Computed values

* CHCHCCHCH on Ni-terminated δ-Ni₂Si(100), indexed with b < a < c: RPBE//rev-vdW-DF2 (remark: the same calculation in rev-vdW-DF2 missed its lab check) energy of formation from CH₄(g) and H₂(g) 7.24 eV
* Pca2₁ ZrO₂ with 6.25% Sc on cation sites, compensated by vacancies on 1.56% of O sites, clamped to the polar phase's (111) plane at -2% biaxial strain, in its own lowest orientation, one quasi-random Zr30Sc2O63 cell: r²SCAN (remark: not checked against measurements) energy above the polar Pca2_1 film -1.2 meV per formula unit